Na<sub>2</sub>PdCl<sub>6</sub> (disodium hexachloropalladate) (P-31m, #162) was studied in HSE06, where its computed band gap equals 2.2 eV.
Within r²SCAN, Al<sub>2</sub>GaRe (P4<sub>2</sub>/mnm, #136) is found to have a computed band gap of 0.0 eV.